Simulation summary

formula	space group	functional	remark	hole mass (harmonic mean over directions) [m_e]
ScAlO3	R3c	PW91	-	1.106
orthorhombic LaLuZr2O7	#74	DFT (PBE)	doubtful	1.411